First-principles data

r2SCAN meta-GGA gives the (100) surface of CdTe (Pmmn) (11.5 Å film) a specific surface energy of 0.2 J m-2.
HSEsol predicts that the (101) surface of Ti5In4Al (P4/mmm) (8.7 Å film) (remark: doubtful: it includes the strain energy of another functional's geometry) has a specific surface energy of 1.8 J m-2.
mBEEF predicts that a neutral Au vacancy in AuInSb (P3m1) (27-atom cell, from the pure elements) (remark: doubtful: it includes the strain energy of another functional's geometry) has a formation energy of 0.9 eV.
r2SCAN meta-GGA gives the (110) surface of D03 Ta3W (Fm-3m) (4.6 Å film) a specific surface energy of 2.8 J m-2.
DFT (PBEsol) gives Ga at the In position (next to 1 In and 11 Pd) in orthorhombic Pd-In compound Pd13In3 (Amm2) (1 in 6) a ΔE_sub of -0.1 eV.
EV93 gives an atomically thin sheet of monoclinic ordered Sn0.5Ge0.5SSe (P21/m) (3 layers) a hole effective mass (harmonic mean over directions) of 0.510 m_e.
vdW-DF2 predicts that In at the Ga position (site 2 of 2) in tetragonal ordered Ga0.75Al0.25P (I-42m) (1 in 15) (remark: doubtful: it includes the strain energy of another functional's geometry) has a ΔE_sub of 0.6 eV.
r2SCAN meta-GGA gives cubic titanium silicide Ti3Si (Pm-3n) an a of 4.985 Å.
DFT (PBEsol) predicts that tetragonal Mn-Al compound MnAl4 (I4/m) has a mean atomic volume of 14 Å3/atom.
r²SCAN+SOC predicts that Sb at the Sn position in tetragonal Sc-Al-Sn compound Sc6AlSn (P4/mmm) (1 in 4) has an electronic DOS in a window of about ±0.4 eV centered on the Fermi energy of 1.448 states/eV per atom.
MACE-MPA-0 (machine-learned potential) gives Ti2V4Pd3 (Fmm2) a heat of formation of -0.2 eV per atom.
DFT (PBEsol) gives a neutral missing Ga atom (10-fold site) in triclinic Ca-Pd-Ga compound CaPdGa11 (P-1) (26-atom cell) an electronic DOS in a window of about ±0.4 eV centered on the Fermi energy of 0.358 states/eV per atom.